Compound, Symmetry, Case, Method, Remark, Result
monoclinic europium(III) phosphate (EuPO4), P21/c, "neutral europium self-interstitial, 24-atom host supercell, chemical potentials taken from the elemental phases", MACE-MPA-0 (machine-learned potential), -, ΔEf -3.80 eV
Hf2CuGe, P21/m, -, r2SCAN, without LO-TO splitting, highest-frequency Γ mode without LO–TO splitting 256 1/cm
orthorhombic SrSbO2Cl, Cmcm, -, LDA, -, formation energy from the elements -2.41 eV atom⁻¹
orthorhombic Pd4Au3(010), Immm, 3.9 Å thick film, r2SCAN, -, mean NN distance 2.777 Å; height difference between the highest and lowest nuclei in the film 2.148 Å; shortest interatomic contact 2.722 Å
Mg2Sc2Ir4B, I4/mmm, "(101) surface, 4.7 Å film", r2SCAN, -, specific surface energy 1.71 J m-2
YNiCu, -, "thin (110)-oriented layer, around 9 Å in thickness, indices relative to the ordered structure's axes, outermost Cu exchanged for Au", HSE06, -, theoretical band gap 0.00 eV
monoclinic Ag2Al2SSe3, C2, "substitutional phosphorus impurity at the sulfur site, 1/4 substitution", SCAN+rVV10, -, theoretical widest band gap in the vicinity of the Fermi level 1.242 eV; theoretical HOMO-LUMO energy gap ΔEHL 0.530 eV
tetragonal Ti2VGe2(101), P4/mbm, 10.8 Å thick film, rev-vdW-DF2, -, D(E) averaged from about 0.2 eV below to about 0.2 eV above EF 0.769 states/eV per atom
Fe4Co3, R-3m, -, r²SCAN+rVV10, -, magnetic moment 2.40 μB per atom
rhombohedral MgRh3Zn2O8, R-3m, "neutral rhodium vacancy, 28-atom supercell", optB88-vdW, -, D(E) averaged from about 0.4 eV below to about 0.4 eV above EF 0.572 states/eV per atom
rhombohedral Mg6Ga5N, R-3c, -, PBEsol, -, C33 83.08 GPa; C44 31.38 GPa; Poisson's ratio (Voigt–Reuss–Hill average) 0.344
Ga8N7P, Cm, "neutral N vacancy (site 1 of 5), 32-atom cell, from the pure elements", PBEsol, -, ΔEf 2.73 eV
Ba2Mg2Ga, C2/c, -, r2SCAN, -, formation energy from the elements -0.22 eV atom⁻¹
trigonal CsPbIrH6, P3m1, "neutral cesium vacancy, 72-atom supercell", HSE06, -, theoretical widest band gap in the vicinity of the Fermi level 1.003 eV; theoretical HOMO-LUMO energy gap ΔEHL 0.666 eV; total spin moment per cell 1 μB; max. atomic spin moment ms 0.103 μB
monoclinic Ca2VMnO7, Cm, "neutral oxygen vacancy (site 4 of 5), 33-atom supercell", optB88-vdW, -, total spin moment per cell 8 μB; max. atomic spin moment ms 2.554 μB
tetragonal Ba2Ag3Se2S2, I4/mmm, -, BEEF-vdW, -, D(E) averaged from about 0.2 eV below to about 0.2 eV above EF 0.226 states/eV per atom
rhombohedral PtCu6, R-3m, "neutral platinum vacancy, 28-atom supercell", HSE06, -, D(E) averaged from about 0.4 eV below to about 0.4 eV above EF 0.226 states/eV per atom
tetragonal Sr2Rh3AgSb4, P-4m2, "substitutional ruthenium impurity at the rhodium site (4-fold site), 16.7% Ru doping", PBEsol, doubtful, total spin moment per cell 0.310 μB
monoclinic Cd2Zn3SSe4(100), C2, 4.6 Å thick film, r²SCAN+D4, -, ionization energy 6.20 eV
orthorhombic Hf3Zr3Co4Si6, Amm2, "substitutional gold impurity at the cobalt site (site 2 of 2), 1/12 substitution", r2SCAN, -, D(E) averaged from about 0.4 eV below to about 0.4 eV above EF 0.664 states/eV per atom
monoclinic Mg2Ga2AlVS6Se2, Cm, -, HSE06, -, theoretical band gap 2.24 eV
MgCdSSe, P3m1, "Sb substituting for S (site 3 of 3), 1 in 9", LDA, -, total spin moment per cell 1 μB; max. atomic spin moment ms 0.222 μB
monoclinic PtPdTe2Se2(010), P21/c, 6.5 Å thick film, PBEsol, doubtful: this method may have relaxed the cell to another structure than the given one, specific surface energy 0.39 J m-2
Cs2SCl4Br2, I4/mmm, -, HSE06, -, volume per atom 33.4 Å³/atom
IrPt2Ni3Al6, P4mm, -, optB86b-vdW, doubtful: a reported test of magnetic order or of stability may not show what is said of it, D(E) averaged from about 0.4 eV below to about 0.4 eV above EF 0.389 states/eV per atom
tetragonal TaMnGa2, P4/mmm, "neutral gallium vacancy, 32-atom host supercell, chemical potentials taken from the elemental phases", r2SCAN, -, ΔEf 1.91 eV
monoclinic Zn4SbPN6, Cm, -, MS-B86bl, -, directionally averaged hole effective mass (harmonic mean) 0.858 m_0
tetragonal Y4Rh3Pd, P4/mmm, -, MS-B86bl, -, D(E) averaged from about 0.4 eV below to about 0.4 eV above EF 0.512 states/eV per atom
monoclinic AgNCO, P21/m, "substitutional ruthenium impurity at the silver site, 1/8 substitution", r²SCAN+rVV10, doubtful, max. atomic spin moment ms 2.120 μB
tetragonal K2NaLiTe2, P-4m2, "neutral sodium antisite on the lithium site, 48-atom supercell", HSE06, -, theoretical widest band gap in the vicinity of the Fermi level 3.035 eV; theoretical HOMO-LUMO energy gap ΔEHL 3.035 eV
tetragonal MgSc5Ni4(110), P4/mmm, 6.7 Å thick film, HISS, doubtful: it includes the strain energy of another functional's geometry, specific surface energy 1.31 J m-2
perovskite SmRhO3, -, -, PBEsol, -, max. atomic spin moment ms 4.998 μB